Calculated properties

We ran rev-vdW-DF2 on BN (Fmm2, orthorhombic) (-0.75% biaxial strain parallel to (010)) and found that its frequency of the lowest Γ-point optical mode (negative values denote imaginary frequencies) is 740.3 1/cm.
When WMo2 (Fmmm, orthorhombic) is calculated with EAM (force field), the frequency of the lowest Γ-point optical mode (negative values denote imaginary frequencies) is 124.5 1/cm.
When SnGe2C (P-6m2, hexagonal) is calculated with PBE, the frequency of the lowest Γ-point optical mode (negative values denote imaginary frequencies) is 45.79 1/cm.
When β-Li3PO4 is calculated with r²SCAN, the frequency of the lowest Γ-point optical mode (negative values denote imaginary frequencies) is 163.6 1/cm, the mean electronic dielectric constant ε_∞ is 2.443 and the long-wavelength index of refraction (isotropic average) is 1.563. Measurements on it find a refractive index of 1.557 (lithiophosphate, at 589 nm, middle principal value).
We ran PBEsol on α-LiAlO2 (R-3m) (+2.4% biaxial strain in the (0001) plane, other dimensions held) and found that its frequency of the lowest Γ-point optical mode (negative values denote imaginary frequencies) is 225.3 1/cm and its mean electronic dielectric constant ε_∞ is 3.155.
When Ga3Al2NAs4 (R3m, rhombohedral) is calculated with GFN1-xTB (tight binding), the frequency of the lowest Γ-point optical mode (negative values denote imaginary frequencies) is 33.54 1/cm.
When an ultrathin sheet of GaSe (+3% in-plane uniaxial strain perpendicular to the shortest lattice vector) is calculated with MACE-MPA-0 (machine-learned potential), the frequency of the lowest Γ-point optical mode (negative values denote imaginary frequencies) is 55.49 1/cm.
We ran CHGNet 0.3.0 (machine-learned potential) on cubic MgPb2TeO6 and found that its frequency of the lowest Γ-point optical mode (negative values denote imaginary frequencies) is -163.1 1/cm.
When LaAlO3 (Imma, orthorhombic) (+3.38% [100]/[010] shear strain) is calculated with PBEsol, the frequency of the lowest Γ-point optical mode (negative values denote imaginary frequencies) is 56.25 1/cm, the mean electronic dielectric constant ε_∞ is 4.750 and the long-wavelength index of refraction (isotropic average) is 2.179. Experiment gives unstrained LaAlO3 (phase not stated) an electronic permittivity of 4 and a refractive index of 4.98 (at 299792 nm, at 1 THz).
We ran r²SCAN on TiW (Pm-3m, cubic) (uniaxially strained by +1.2% along [111]) and found that its frequency of the lowest Γ-point optical mode (negative values denote imaginary frequencies) is 243.5 1/cm.
We ran PBE+D3(BJ) on Cd2PI (R3m, rhombohedral) (biaxially strained by -1.5% in the (0001) plane, cell otherwise fixed) and found that its frequency of the lowest Γ-point optical mode (negative values denote imaginary frequencies) is 31.63 1/cm.
When YIn2Al2N5 (Cm) is calculated with PET-OMAD-S+D3(BJ) (machine-learned potential), the frequency of the lowest Γ-point optical mode (negative values denote imaginary frequencies) is 87.69 1/cm.